We ran HSE06 on hexagonal CaAuAs (P6̄m2) and found that its density of states within about 0.2 eV of the Fermi energy is 0.176 states/eV per atom and its mean Fermi speed is 5.837 10⁵ m/s.

When monoclinic C₂H₄N₂NiO₄ (P2₁/c) is calculated with HISS (remark: not the ground state), the calculated bandgap energy is 6.1 eV.

We ran MS2 on trigonal Mg₃ZnSeTe₃ (P3m1) and found that its volume per atom is 30 A^3/atom.

We ran r2SCAN+D3(BJ) on tetragonal CSe₂ (P4₂/mnm) (remark: doubtful) and found that its unit-cell parameter a is 5.775 Å and its lattice constant c is 5.567 Å.

We ran TM on tetragonal Mn₂FeNi₂CoAl₂ (P4̄m2) (lattice parameters set to Mn₂FeIr₂CoAl₂ values) and found that its magnetization M is 1.1 Bohr magnetons per atom.

When AlGaN2 (P-3m1) is calculated with M05, the calculated bandgap energy is 3.9 eV.

When trigonal K₃BiAs₆Se₁₂ (P3̄) is calculated with r2SCAN, the m_e* is 0.36 m₀.

We ran GAM on trigonal Co₃CuMg₂ (P3m1) (at 4.5 gigapascals) and found that its density of states within about 0.2 eV of the Fermi energy is 0.829 states/eV per atom, its spin polarisation of the electronic states near the Fermi level is -62.02 % and its largest atomic spin magnetic moment is 1.830 μB.

We ran r2SCAN on trigonal TiV₃In₂Ge₂ (P3m1) and found that its volume per atom is 18 A^3/atom.

When V2Rh2GaAl (P-6m2) is calculated with r2SCAN, the density is 8.225 g/cm^3, the avg. NN distance r_NN is 2.457 Å, the unit-cell parameter a is 4.347 Å, the lattice constant c is 4.989 Å and the mean distance between the vanadium site and the 14 closest atoms is 2.759 Å.

When rhombohedral InCu₂Sn₄ (R3̄m) is calculated with r2SCAN, the calculated bandgap energy is 0.0 eV.

When C6H4F4Br2P2 (P-1) (at 1.5 GPa) is calculated with PET-OMAD-S+D3(BJ) (machine-learned potential), the volume per atom is 13 A^3/atom.